Simulation summary

| formula | symmetry | case | expt. | functional | remark | result |
|---|---|---|---|---|---|---|
| BeHg3Te4 | I-42m, No. 121 | (102) face, slab: large | - | the study of adsorption in HSE06 (starting from r2SCAN+rVV10's structures) | - | energy of adsorption of CO from the Heyd–Scuseria–Ernzerhof (HSE06) functional -0.62 eV |
| monoclinic rubidium molybdate | - | (11-1) face | - | r²SCAN | - | surface energy γ 0.25 J m-2 |
| AlNaSe2 | I-42d, No. 122 | - | - | r2SCAN+rVV10 | - | ρ 3.38 g/cm3; energy relative to the most stable decomposition products -56 meV/atom; cohesive energy per atom 3.78 eV atom⁻¹ |
| NiSr6Ba2 | Fm-3m, No. 225 | - | - | r2SCAN+rVV10 | - | elongation of the Wulff shape 1; Wulff shape flatness 1; area-averaged γ of the equilibrium crystal shape (ECS) 0.382 J m-2; formation energy of a 5 nm nanoparticle 0.173 eV atom⁻¹; sphericity (Wulff construction) 0.92 |
| RhAs2 (rhodium diarsenide) | P2_1/c, No. 14 | - | optical gap = 1.15 eV (powder, 298 K, diffuse reflectance) | HSE06 | - | calculated energy gap 0.73 eV |
| βII-lithium iron silicate | - | - | - | r2SCAN+U | - | enthalpy of formation -2.49 eV atom⁻¹ |
| AlNaTe2 | I-42d, No. 122 | - | - | r²SCAN | - | enthalpy of formation -0.84 eV atom⁻¹ |
| CoCaSi4O10 | P4/ncc, No. 130 | (001) face | - | r2SCAN+U | - | ΔE_ads(H2O) at a metal/metalloid cation site -1.16 eV; ΔE_ads(NH3) at a metal/metalloid cation site -1.04 eV; cation-site adsorption energy of H2O relative to that of NH3 -0.12 eV |
| SnTi7Pb24O40 | P1, No. 1 | (100) face | - | r²SCAN | - | surface energy γ 0.38 J m-2 |
| Ga3Ba12O4 | Im-3, No. 204 | (211) face | - | r2SCAN+rVV10 | perhaps lowered by a distortion | surface energy γ 0.57 J m-2 |
| hcp Sc | P63/mmc | (10-10) surface | Sc (P63/mmc): work function = 3.6 eV | r²SCAN | - | workfunction 3.50 eV |
| Ga15InGe8S8 | C2, No. 5 | (20-3) face | - | r²SCAN | - | surface energy γ 0.71 J m-2 |
| Ru2ZrHf | Fm-3m, No. 225 | - | - | r²SCAN | - | V/N 17.1 Å³ per atom |
| Bi4Te2S | R-3m | - | density = 8.44 g/cm³ (joséite-B) | r2SCAN+D4 | - | ρ 8.06 g/cm3; energy relative to the most stable decomposition products 7 meV/atom; total DOS at the Fermi energy 0.02 per eV per atom |
| δ′-dititanium nitride | - | neutral vacancy on the nitrogen sublattice, N-rich | - | r²SCAN | - | formation enthalpy 4.86 eV |
| MgIn2S4 (magnesium indium sulfide) | Fd-3m, No. 227 | - | - | r2SCAN+rVV10 | - | G 27 GPa; Young's modulus of elasticity 73 GPa |
| NbScN2 | P6_3/mmc, No. 194 | - | - | r2SCAN, with the LDA for the positron | - | perfect-crystal positron annihilation lifetime 111 ps |
| NaCs3Te4 | Immm, No. 71 | (013) face | - | r2SCAN+rVV10 | - | surface energy γ 0.29 J m-2 |
| AlCu2Pr | Cmcm, No. 63 | (131) face, slab: large | - | r²SCAN | - | DFT-r2SCAN H2O adsorption energy -0.93 eV; DFT-r2SCAN NH3 adsorption energy -0.95 eV; H2O adsorption energy minus NH3 adsorption energy with the r2SCAN meta-GGA functional 0.015 eV |
| Cu3Au-type ZnPt3 | - | neutral vacancy on the zinc sublattice, Zn-rich | - | r²SCAN | - | formation enthalpy 2.12 eV |
| Ti8Pb7CaO24 | P4mm, No. 99 | - | - | B3LYP | - | magnetization M 0.00 μB/atom |
| Rh3Lu2Ge | R-3m, No. 166 | (01-12) face | - | r²SCAN | - | surface energy γ 1.70 J m-2 |
| GaCd2CuSeS3 | Cm, No. 8 | neutral vacancy on the copper sublattice, Cu-rich | - | r²SCAN | - | formation enthalpy 0.72 eV |
| Zn2HgMgS4 | I-42m, No. 121 | - | - | r2SCAN+rVV10 | - | ρ 4.67 g/cm3; energy relative to the most stable decomposition products 40 meV/atom; cohesive energy per atom 3.20 eV atom⁻¹ |